r2SCAN predicts that Hg replacing Mg (Hg_Mg) in magnesium rhodium silicide MgRh2Si (space group P4/mmm) (site fraction 1/8) (remark: doubtful) has a lattice constant a of 2.902 Å, a lattice constant c of 6.584 Å, a mean distance from the doped site to its 14 nearest neighbours of 2.931 Å and a change in volume per atom of 1.701 %.